Simulation summary

Q: What does r²SCAN+rVV10 with HSE06 band edges give for Ge_S in wurtzite CdS (remark: a further charge may be stable)?
A: The highest stable charge is 4 e and the lowest stable charge is -1 e.

Q: What does hybrid DFT (HSE06) give for Mo_i in diamond-cubic Ge (remark: a lower state may be missing; this method missed its lab check)?
A: The highest stable charge is 1 e and the lowest stable charge is 0.00 e.